DFT results

rhombohedral CuBiTe2 (R3m), temperature: 300, bands: hse06, doping: 20 by r2SCAN's bands fitted to HSE06's (with spin-orbit coupling) => HSE06+SOC band gap of the bands used (negative for band overlap) 0.02 eV
FeZrTe (F-43m), temperature: 600, bands: hse06, doping: 21 by r2SCAN's bands fitted to HSE06's (with spin-orbit coupling) => HSE06+SOC band gap of the bands used (negative for band overlap) 1.84 eV
MoSiSe4 (P-3m1), temperature: 300, bands: hse06, doping: 20 by r2SCAN's bands fitted to HSE06's (with spin-orbit coupling) => HSE06+SOC band gap of the bands used (negative for band overlap) 0.38 eV
Sn2TeS (Pmn21), temperature: 900, bands: hse06, doping: 19 by r2SCAN's bands fitted to HSE06's (with spin-orbit coupling) => HSE06+SOC band gap of the bands used (negative for band overlap) 0.80 eV
trigonal Hf7Ni3S14 (P-3), temperature: 300, bands: hse06, doping: 20 by r2SCAN's bands fitted to HSE06's (with spin-orbit coupling) => HSE06+SOC band gap of the bands used (negative for band overlap) 0.31 eV
Ba3Bi4 (Fdd2), temperature: 600, bands: hse06, doping: 20 by r2SCAN's bands fitted to HSE06's (with spin-orbit coupling) => HSE06+SOC band gap of the bands used (negative for band overlap) 0.13 eV
monoclinic AlGaZnGeN4 (Pc) by r2SCAN's bands fitted to HSE06's (with spin-orbit coupling) => HSE06+SOC band gap of the bands used (negative for band overlap) 3.87 eV
zincblende InSb (F-43m) by r2SCAN's bands fitted to HSE06's (with spin-orbit coupling) => HSE06+SOC band gap of the bands used (negative for band overlap) 0.12 eV
rhombohedral As2S3 (R3c), temperature: 600, bands: hse06, doping: 21 by r2SCAN's bands fitted to HSE06's (with spin-orbit coupling) => HSE06+SOC band gap of the bands used (negative for band overlap) 2.17 eV
monoclinic Hf4Te3Se5 (Pm), temperature: 300, bands: hse06, doping: 20 by r2SCAN's bands fitted to HSE06's (with spin-orbit coupling) => HSE06+SOC band gap of the bands used (negative for band overlap) 0.15 eV
cubic Li3N (Pm-3m), temperature: 600, bands: hse06, doping: 21 by r2SCAN's bands fitted to HSE06's (with spin-orbit coupling) => HSE06+SOC band gap of the bands used (negative for band overlap) 1.67 eV
rhombohedral RhScSe3 (R3c), temperature: 600, bands: hse06, doping: 21 by r2SCAN's bands fitted to HSE06's (with spin-orbit coupling) => HSE06+SOC band gap of the bands used (negative for band overlap) 0.41 eV